Computed values

4H-CSi, vanadium replacing silicon adjacent to a carbon vacancy defect, 4H polytype, charge -2, spin 1/2, on the hexagonal site of C and the quasi-cubic site of Si, about Cs symmetry, nucleus: C with 4 Si at 1.88 to 1.91 Å, 2.85 Å from the atom with the most spin by DD-PBE0 on HSE06 geometries → isotropic ¹³C hyperfine coupling a -9.91 MHz, axial ¹³C hyperfine coupling b (A∥ = a + 2b) -0.61 MHz, net spin on the atom (in its Voronoi cell) -0.010 electrons